{"formula": "AlBr adsorbed on the Al-terminated Al3Ti(110) surface", "xc": "rev-vdW-DF2", "remark": "this method missed its lab check on binding energies", "harmonic free energy of adsorption at 10 Pa (200 °C) [eV]": -0.91, "harmonic free energy of adsorption at 10 Pa (300 °C) [eV]": -0.68, "harmonic free energy of adsorption at 10 Pa (400 °C) [eV]": -0.44}
{"formula": "CH3CH2CH3 adsorbed on the Al/Ni termination of NiAl(110)", "xc": "r2SCAN+rVV10//rev-vdW-DF2", "remark": "the same calculation in rev-vdW-DF2 missed its lab check on binding energies", "harmonic free energy of adsorption at 10 Pa (200 °C) [eV]": 0.76, "harmonic free energy of adsorption at 10 Pa (300 °C) [eV]": 0.97, "harmonic free energy of adsorption at 10 Pa (400 °C) [eV]": 1.18}